| crystal | case | theory | remark | lower limit of log₁₀[r$_{uptake}$(Cl-terminated Si)/r$_{uptake}$(SiO$_{2}$)] at 400 °C | lower limit of log₁₀[r$_{uptake}$(Cl-terminated Si)/r$_{uptake}$(SiO$_{2}$)] at 500 °C | lower limit of log₁₀[r$_{uptake}$(Cl-terminated Si)/r$_{uptake}$(SiO$_{2}$)] at 600 °C | upper bound on log10 of the ratio of the uptake rate on Cl-terminated Si to that on SiO$_{2}$ at 400 °C | upper bound on log10 of the ratio of the uptake rate on Cl-terminated Si to that on SiO$_{2}$ at 500 °C | upper bound on log10 of the ratio of the uptake rate on Cl-terminated Si to that on SiO$_{2}$ at 600 °C |
|---|---|---|---|---|---|---|---|---|---|
| Si(100)-(2×1), with one Cl on each dimer atom versus amorphous SiO2 with 4.1 OH per nm² | initial uptake of (tert-butyl)phosphine with no inhibitor, precursor at 10 Pa | transition-state theory on ωB97M-V//r²SCAN+rVV10 (no better than guessing on published processes) | r2SCAN+rVV10 missed its lab check on sticking probabilities; first steps on ideal surfaces, not a film's selectivity; one patch of a glass that a learned potential made; the limits are for a further step that takes 1 s or no time; the slab has a lower form; this approach missed its lab check on selectivity; uptake on Cl-terminated Si is rough; uptake on SiO2 may be too low | 7.4 | 6.4 | 5.7 | 9.4 | 8.1 | 7.2 |